DFT results

Mn4ZnAl intermetallic (Cmmm, No. 65) was studied in HSE06 hybrid DFT, where its computed band gap equals 0.00 eV.
Within rVV10, ZrSn2S2Se4 (P3m1, No. 156) ([0001] axis strained by +2.4%, remaining dimensions unchanged) is found to have a computed band gap of 0.39 eV.